Compound & Space group & Functional & Remark & E$_f$ [eV atom⁻¹] \\
\hline
VPt$_4$Si$_5$ & P3m1 & r2SCAN & - & -0.51 \\
TiPt$_3$Al$_5$ & Imm2 & LDA & doubtful: it includes the strain energy of another functional's geometry & -0.82 \\